Formula	Space group	System	Method	Remark	Result
SrAl	Cmcm, orthorhombic	O_i^{0} center, cell size N_atoms = 32	DFT-r2SCAN	-	DOS within ~0.4 eV of EF 0.631 states/eV per atom
LaSnBi2	C2/m	-	PBEsol+SOC	-	DOS within ~0.4 eV of EF 0.652 states/eV per atom
SrRu2Ge2	I4/mmm, tetragonal	Al_Ge center, 1/10 substitution	DFT-r2SCAN	-	DOS within ~0.4 eV of EF 0.467 states/eV per atom
Sc3AsSeS	Imm2, orthorhombic	-	DFT-r2SCAN	-	DOS within ~0.4 eV of EF 0.456 states/eV per atom; Hill-averaged shear modulus GH 58.21 GPa; polycrystalline Young's modulus (Hill) 144.5 GPa; enthalpy of mixing ΔH_mix from the Immm end members Sc3AsSe2 and Sc3AsS2 4.550 meV/atom; νH 0.241; longitudinal acoustic velocity (polycrystalline average) 6.127 km/s
Ti4WC4N	R-3m	-	r²SCAN+SOC	-	DOS within ~0.4 eV of EF 0.307 states/eV per atom
Hf3MnIr2	P4/mmm, tetragonal	Ir_Mn^{0} center, cell size N_atoms = 24	WC	-	DOS within ~0.4 eV of EF 0.656 states/eV per atom
ScPt2Zn	P63/mmc, hexagonal	Sc_i^{0} center, cell size N_atoms = 32	SCAN+rVV10	-	DOS within ~0.4 eV of EF 0.375 states/eV per atom
ScNi7	P-6m2, hexagonal	Fe_Ni center (site 3 of 3), 1/21 substitution	DFT-HSE06	-	DOS within ~0.4 eV of EF 0.300 states/eV per atom; electron spin polarization in an energy window around EF -31.57 %; total spin magnetic moment of the cell 14.86 Bohr magnetons; largest atomic spin magnetic moment 3.315 Bohr magnetons
IrNi2AgO6	R3	-	DFT (LDA)	-	DOS within ~0.4 eV of EF 0.748 states/eV per atom; electron spin polarization in an energy window around EF -7.37 %; largest atomic spin magnetic moment 0.748 Bohr magnetons
Y2Cu3Si	Fmmm, orthorhombic	V_Y^{0} center (next to 8 Cu and 4 Si), cell size N_atoms = 36	r²SCAN+SOC	-	DOS within ~0.4 eV of EF 0.536 states/eV per atom
Cu14ZnSn	Amm2	neutral Cu vacancy (site 1 of 7), 48-atom cell	DFT (LDA)	-	DOS within ~0.4 eV of EF 0.292 states/eV per atom
TiNb2Mo5	I4/mmm, tetragonal	-	LDA (VWN)	-	DOS within ~0.4 eV of EF 0.812 states/eV per atom
CuAg5ZnO8	Immm, orthorhombic	-	DFT-PBEsol	-	DOS within ~0.4 eV of EF 0.467 states/eV per atom; enthalpy of mixing ΔH_mix from the Fm-3m end members Cu6ZnO8 and Ag6ZnO8 -0.077 meV/atom
TaRh2Ga	P4/mmm, tetragonal	V_Ga^{0} center, cell size N_atoms = 32	r²SCAN+SOC	-	DOS within ~0.4 eV of EF 0.548 states/eV per atom
TiRh4Al3	P4/mmm, tetragonal	V_Rh^{0} center, cell size N_atoms = 32	DFT-r2SCAN	-	DOS within ~0.4 eV of EF 0.382 states/eV per atom
Au5Ag4Zn4	P-1, triclinic	V_Au^{0} center (next to 8 Au and 4 Zn), cell size N_atoms = 26	r²SCAN+SOC	-	DOS within ~0.4 eV of EF 0.302 states/eV per atom
Mg5Ni	P-62m, hexagonal	-	DFT-r2SCAN	-	DOS within ~0.4 eV of EF 0.423 states/eV per atom
Sc3C2Sb	P63/mmc, hexagonal	V_Sc^{0} center (6-fold site), cell size N_atoms = 36	r²SCAN+rVV10	doubtful: the average over energy may be far from the value at the Fermi level itself, and can even change the other way	DOS within ~0.4 eV of EF 0.591 states/eV per atom
RhCoZnAl	F-43m, cubic	-	DFT-HSE06	-	DOS within ~0.4 eV of EF 0.267 states/eV per atom
1T-TiSe2	P-3m1	Ir substituting for Ti, 1 in 9	r²SCAN+rVV10	doubtful: the average over energy may be far from the value at the Fermi level itself, and can even change the other way	DOS within ~0.4 eV of EF 0.228 states/eV per atom
B19 TiPd	Pmma	-	BEEF-vdW	-	DOS within ~0.4 eV of EF 1.310 states/eV per atom
Fe3Co4NiB4	Cm, monoclinic	Mn_Fe center (next to 4 B, 5 Co, 3 Fe and 3 Ni), 1/9 substitution	DFT-PBEsol	-	DOS within ~0.4 eV of EF 0.886 states/eV per atom; electron spin polarization in an energy window around EF -37.39 %; total spin magnetic moment of the cell 29.55 Bohr magnetons; largest atomic spin magnetic moment 2.214 Bohr magnetons
rock-salt TiN	-	-	vdW-DF-cx	-	DOS within ~0.4 eV of EF 0.408 states/eV per atom
LaPd4Sn2	I4/mcm, tetragonal	-	DFT-r2SCAN	-	DOS within ~0.4 eV of EF 0.465 states/eV per atom